At the DFT-PBEsol level, the Σ75 (7-51)[11-2] symmetric tilt grain boundary in fcc Al (remark: the same calculation in r2SCAN missed its lab check) shows a γ_GB of 0.456 J/m².